When tetragonal CoNi3Ge2Si2 (P4mm) (uniaxially strained by +0.8% along [001]) is calculated with SevenNet-0 (machine-learned potential), the energy relative to the unstrained structure is 0.612 meV/atom and the uniaxial stress (tension positive) is 1.948 GPa.

We ran revPBE on hcp yttrium (P63/mmc) and found that its density of states within about 0.2 eV of the Fermi energy is 2.009 states/eV per atom, its isotropically averaged Drude plasma energy is 3.866 eV, its in-plane Drude plasma frequency is 3.242 eV, its unscreened plasma frequency along c is 4.880 eV, its ρ0λ averaged over transport directions is 10.54 10⁻¹⁶ Ω m² and its bulk resistivity × MFP, basal plane is 15.27 10⁻¹⁶ Ω m².